Calculated properties

According to DFT (r2SCAN), CaInPd (space group Pnma, no. 62) has a shear modulus μ of 24.4 GPa, a Young modulus of 65.3 GPa, a Poisson ratio of 0.34, a crystal density of 6.39 g cm⁻³, a bulk modulus −V(∂P/∂V) of 67.3 GPa and a universal anisotropy index A^U of 0.73.

According to r2SCAN+rVV10, BiGaSe (space group P3m1, no. 156) has a shear modulus μ of 14.4 GPa, a Young modulus of 37.5 GPa, a Poisson ratio of 0.30, a crystal density of 7.09 g cm⁻³, a bulk modulus −V(∂P/∂V) of 28.0 GPa and a universal anisotropy index A^U of 6.2.

At the DFT (r2SCAN) level, RbSbBrF3 (space group P-1) shows a shear modulus μ of 8.8 GPa, a Young modulus of 22.7 GPa, a Poisson ratio of 0.28, a crystal density of 4.23 g cm⁻³, a bulk modulus −V(∂P/∂V) of 16.9 GPa and a universal anisotropy index A^U of 0.51. As measured, it has a density of 4.23 g/cm³ (triclinic, single crystal, measured density).

At the r2SCAN+rVV10 level, InVTe2O8 (space group P21/c) shows a shear modulus μ of 32.9 GPa, a Young modulus of 81.1 GPa, a Poisson ratio of 0.23, a crystal density of 5.48 g cm⁻³, a bulk modulus −V(∂P/∂V) of 47.3 GPa and a universal anisotropy index A^U of 0.61. In experiments on it, the density is 5.391 g/cm³ (X-ray density).

At the DFT (r2SCAN) level, olivine-type Mg2Se4Si shows a shear modulus μ of 26.6 GPa, a Young modulus of 67.6 GPa, a Poisson ratio of 0.27, a crystal density of 3.97 g cm⁻³, a bulk modulus −V(∂P/∂V) of 48.4 GPa and a universal anisotropy index A^U of 0.31.

According to DFT (r2SCAN), Mg15O16Zn (space group P4/mmm, no. 123) has a shear modulus μ of 130 GPa, a Young modulus of 310 GPa, a Poisson ratio of 0.19, a crystal density of 3.82 g cm⁻³, a bulk modulus −V(∂P/∂V) of 168 GPa and a universal anisotropy index A^U of 0.19.

At the DFT (r2SCAN) level, Bi2SiZr6 (space group P-62m, no. 189) shows a shear modulus μ of 57.6 GPa, a Young modulus of 147 GPa, a Poisson ratio of 0.28, a crystal density of 8.14 g cm⁻³, a bulk modulus −V(∂P/∂V) of 112 GPa and a universal anisotropy index A^U of 0.09.

According to DFT (r2SCAN), Al3AuNi2 (space group P4/mmm, no. 123) has a shear modulus μ of 58.2 GPa, a Young modulus of 156 GPa, a Poisson ratio of 0.34, a crystal density of 8.31 g cm⁻³, a bulk modulus −V(∂P/∂V) of 163 GPa and a universal anisotropy index A^U of 1.8.